Q: What does r²SCAN give for GaAs (F-43m) with Ca on 6.25% of the Ga sites (1.4×10²¹ cm⁻³) (periodic array of neutral dopants, at the undoped r2SCAN lattice) (remark: not checked against measurements)?
A: The calculated change in the band gap from the dopants' lattice strain alone is -0.243 eV.

Task: estimate the r²SCAN result for GaAs (F-43m) with Hf on 3.12% of the Ga sites (6.9×10²⁰ cm⁻³) (periodic array of neutral dopants, at the undoped r2SCAN lattice) (remark: not checked against measurements; rough, as the carriers share unlike valleys).
Answer: calculated change in the band gap from the dopants' lattice strain alone -0.074 eV